Calculated properties

* substitutional N on the O site in amorphous In-Ga-O (In:Ga = 3:1), at an O site originally bonded to Ga at 1.93 Å, Ga at 1.93 Å, In at 2.13 Å: DFT-r2SCAN (remark: a learned potential made the glass; not checked against measurements, and a related check on crystals missed; a single hole may be bound too weakly; one site in one model) transition level below conduction band (+1/0) -0.04 eV, transition level below conduction band (0/-1) 0.42 eV, transition level above valence band (+1/0) 1.30 eV, transition level above valence band (0/-1) 0.84 eV
* molecular O2 at an interstitial site in a-InGaZnO4 generated with a cooling rate of 3 K/ps, at a site beside a void where it rests at charge 0 as a triplet O2 molecule, with O bonded to Zn at 2.43 Å, and O bonded to no metal: DFT-HSE06 (remark: a learned potential made the glass; not checked against measurements, and a related check on crystals missed; one site in one model; includes a lasting rearrangement of the glass) transition level below conduction band (0/-2) 0.66 eV, transition level below conduction band (0/-1) 0.74 eV
* V_O in a-In-Ga-Zn-O (In:Ga:Zn = 3:1:2), 168-atom sample no. 1: DFT-r2SCAN (remark: a learned potential made the glass; not checked against measurements; the RPA puts such levels lower in energy; corrected for the glass's own relaxation; the neutral vacancy may ionise in a larger cell) transition level below conduction band (+2/0, between each charge's most stable site) -0.87 eV
* O interstitial in amorphous In-Ga-Zn-O (In:Ga:Zn = 3:1:1), at a site where it rests at charge 0 as a peroxide ion, with O bonded to In at 2.19 Å, In at 2.25 Å, and O bonded to Zn at 2.05 Å, In at 2.23 Å: DFT-HSE06 (remark: a learned potential made the glass; not checked against measurements, and a related check on crystals missed; the RPA puts such levels lower in energy; one site in one model; includes a lasting rearrangement of the glass) transition level below conduction band (0/-2) 0.61 eV
* nitrogen substituting for oxygen in amorphous Ga2O3, at an O site originally bonded to Ga at 1.86 Å, Ga at 1.94 Å, Ga at 2.05 Å, Ga at 2.08 Å: DD-PBE0 (remark: a learned potential made the glass; not checked against measurements, and a related check on crystals missed; a single hole may be bound too weakly; one site in one model) transition level below conduction band (+1/0) 1.69 eV, transition level below conduction band (0/-1) 2.17 eV, transition level above valence band (+1/0) 3.23 eV, transition level above valence band (0/-1) 2.75 eV
* substitutional F on the O site in amorphous In-Zn-O (In:Zn = 1:1), at an O site originally bonded to In at 2.08 Å, In at 2.12 Å, In at 2.15 Å: HISS (remark: a learned potential made the glass; not checked against measurements; one site in one model; may include the glass's own relaxation) transition level below conduction band (+1/-1) -0.31 eV
* O-site F dopant in amorphous InGaZnO (In/Ga/Zn = 2/1/1), at an O site originally bonded to Ga at 1.87 Å, In at 2.05 Å, In at 2.14 Å: DD-PBE0 (remark: a learned potential made the glass; not checked against measurements; one site in one model; includes a lasting rearrangement of the glass) transition level below conduction band (+1/-1) -0.09 eV
* O2 interstitial in amorphous In-Zn oxide with a cation ratio of In:Zn = 5:1, at a site beside a void where it rests at charge 0 as a triplet O2 molecule, with O bonded to no metal, and O bonded to no metal: DD-PBE0 (remark: a learned potential made the glass; not checked against measurements, and a related check on crystals missed; one site in one model; includes a lasting rearrangement of the glass) transition level below conduction band (0/-1) 0.79 eV, transition level below conduction band (-1/-2) 0.69 eV